At the PET-OMat-S (machine-learned potential) level, Ag2FeCuAs2O8 (P-4, No. 81) (remark: doubtful: it relaxed to a cell whose proportions differ from the given one's by over 8%) shows an average volume per atom of 15.2 Å3/atom.